{"formula": "Ag2SnSe2", "sg": "C2/c", "case": "119Sn Mössbauer spectrum", "xc": "r2SCAN+rVV10", "Sn Mössbauer isomer shift with respect to CaSnO3 or SnO2 [mm/s]": 3.64, "Sn quadrupole splitting [mm/s]": 0.85, "Sn-site Vzz [×10²¹ V/m²]": -9.74, "asymmetry parameter of the electric field gradient at Sn": 0.59}
{"formula": "Fe1 Ni1 Ti2", "sg": "P4/mmm", "xc": "r²SCAN", "μ_0M_s [T]": 0.098, "degree of spin polarisation at the Fermi energy [%]": -10}
{"formula": "Rb3LiTl4Br8", "sg": "C2/m", "xc": "r2SCAN+rVV10", "Li-site Vzz [×10²¹ V/m²]": 0.055, "asymmetry parameter of the electric field gradient at Li": 0.20, "magnitude of e²qQ/h at the Li site [MHz]": 0.053, "maximum lithium nuclear quadrupole resonance (NQR) frequency [MHz]": 0.027}
{"formula": "Hf3 Ni1 Ru2", "sg": "P4/mmm", "xc": "r²SCAN", "DOS at EF [per eV per atom]": 0.40}
{"formula": "Pd1 Ti3 Zn6", "sg": "P21/m", "xc": "r²SCAN", "Ti 3d orbital occupancy per atom": 3.3, "occupied Ti 3d band center relative to the Fermi level [eV]": -1.48, "Pd 4d orbital occupancy per atom": 9.5, "occupied Pd 4d band center relative to the Fermi level [eV]": -3.28, "Zn 3d orbital occupancy per atom": 9.9, "occupied Zn 3d band center relative to the Fermi level [eV]": -7.45}
{"formula": "Mo4 Sc1 Zr1", "sg": "F-43m", "xc": "r²SCAN", "minimum Mo–Mo interatomic distance [Å]": 2.68, "nearest-neighbour Sc–Mo distance [Å]": 3.14, "nearest-neighbour Zr–Mo distance [Å]": 3.14}
{"formula": "Ba1 F6 Rb1 V1", "sg": "P3m1", "xc": "r2SCAN+U", "avg. Bader vol. (Rb) [Å^3]": 21.4, "avg. Bader vol. (Ba) [Å^3]": 23.1, "avg. Bader vol. (V) [Å^3]": 7.7, "avg. Bader vol. (F) [Å^3]": 13.6}
{"formula": "La1 P2 Rh3", "sg": "C2/m", "xc": "r²SCAN", "product of resistivity and electron mean free path along the least favourable axis [×10⁻¹⁶ Ω m²]": 70.7}
{"formula": "F6 Hf1 Zn1", "sg": "Fm-3m", "xc": "r²SCAN", "me* [m₀]": 0.60}
{"formula": "Fr1 Ir1 O6 Te1", "sg": "Imma", "xc": "r²SCAN", "avg. Bader vol. (Fr) [Å^3]": 35.4, "avg. Bader vol. (Ir) [Å^3]": 11.3, "avg. Bader vol. (Te) [Å^3]": 8.7, "avg. Bader vol. (O) [Å^3]": 12.9}
{"formula": "F6 Mg1 Ni2", "sg": "P-31m", "xc": "r2SCAN+U", "ΔE to next VB (same spin) [eV]": 0.00}
{"formula": "Ag2 Ga1 In1", "sg": "R3m", "xc": "r²SCAN", "interband imaginary permittivity ε″ at 3 eV": 6.9, "interband imaginary permittivity ε″ at 5 eV": 3.0}
{"formula": "NiSeO3", "sg": "Pnma", "xc": "HSE", "computed minimum direct band gap [eV]": 4.47}
{"formula": "Rb2 S1 Te1 Tl1", "sg": "P21/m", "xc": "r2SCAN+rVV10", "magnitude of e²qQ/h at the S site [MHz]": 18.7, "maximum sulfur nuclear quadrupole resonance (NQR) frequency [MHz]": 9.37}
{"formula": "Ir2 Pt1 Zn3 Zr3", "sg": "P-62m", "xc": "r²SCAN", "product of resistivity and electron mean free path along the least favourable axis [×10⁻¹⁶ Ω m²]": 19.7}
{"formula": "Ni1 O6 Pt1 Y2", "sg": "P21/c", "xc": "r2SCAN+U", "effective density of states at the valence band edge at 300 K [per cm³]": 3.9e+19, "ΔE to next VB (same spin) [eV]": 0.00, "energy distance to the opposite-spin VBM [eV]": 0.19}